| Compound | System | Method | Remark | Core-level C 1s binding-energy shift (relative to C bonded to 3 H and Hf in gaseous Hf(MeCp)2Me(OMe)) [eV] |
|---|---|---|---|---|
| non-crystalline SiO₂ carrying 4.1 OH per nm² of surface | C atom (in a molecule with no bond to the surface; bonded to 3 H and Hf) of intact adsorbed Hf(MeCp)2Me(OMe), θ = 0.69 nm⁻² | PBEsol ΔSCF on r2SCAN+rVV10 geometries | not checked against measurements; one small patch, and a learned potential made the glass; the surface is metastable, as it has a lower form | 0.34 |